formula, space group, system, experimental value, functional, remark, result
BeTaTe, Cmcm, -, -, anisotropic Eliashberg theory in r2SCAN, -, r2SCAN superconducting critical temperature from the anisotropic Eliashberg equations 5.4 K
CoZnInGa(3 1 0) surface, P4₂nm, without spin polarization, -, DFT (r2SCAN), -, work function 4.3 eV
Sn3GeO4, P4mm, -, -, "Meep, on r2SCAN with the gap of HSE06", -, ER of the wire-grid polarizer (WGP) at 248 nm 38.9 dB; wire-grid transmission for the passed polarisation at 248 nm 43 %
NaNiVO₄, R3̄, -, -, "r2SCAN with the gap of HSE06, with independent particles", -, k_film(193 nm) 0.81; n_film(193 nm) 2.32
Sr₂LaO₃, R3̄m, -, -, r2SCAN+rVV10, -, shear modulus 28 GPa; modulus of elasticity in tension 75 GPa
ZnGaON, R3m, "temperature: 300, grain: 20", -, "Boltzmann equation in PET-MAD, on a structure that the potential relaxed and DFT didn't", -, "average lattice thermal conductivity at 300 K for a grain size of 20 nm (BTE, machine-learning potential) 11.81 W/mK"
Mn₄FeAs₄, I4/m, "double counting: fixed, bands: r2scan, kelvin: 600, wavelength: 5000", -, "r2SCAN+DMFT at 600 K with no U on the anions and a fixed double counting, paramagnetic, from the conductivity under 0.5 eV", -, DMFT plasma frequency from the optical conductivity below 0.5 eV 3.28 eV
Na₂Si₂O₅, P2₁, -, Na2Si2O5 (SOL-A): formation enthalpy -590.36 kcal/mol (298 K), DFT (r2SCAN), -, formation energy -2.7 eV/atom
InAlO₃, Pnma, compare: mixture, -, LDA against the same mixture relaxed again, -, energy above the competing phase assemblage in the local-density approximation 35 meV per atom
Nb₄C₃Br₂, P3̄m1, -, -, vdW-DF3-opt2, -, net spin moment 0.0 μB per atom
Gd5Y3O12, I212121, (001) surface, -, DFT (r2SCAN), -, specific surface energy 2.1 J m⁻²
Ga₂BP₃N₈(134̄1) surface, R3, -, -, DFT (r2SCAN), may be polar, specific surface energy 1.9 J m⁻²
MgCd₃Te₈, R3̄, -, -, r2SCAN+rVV10, -, formation energy -0.4 eV/atom
BaPd₂Al₂, P4/nmm, -, -, DFT (r2SCAN), -, formation energy -0.7 eV/atom
Cu₂Ge₂AsP₃, Pmn2₁, -, -, "r2SCAN, from the Fermi surface", -, average Drude plasma frequency 3.69 eV
Sc₄HfN₅, I4/m, -, -, DFT-PBEsol, -, shear modulus 178 GPa; modulus of elasticity in tension 423 GPa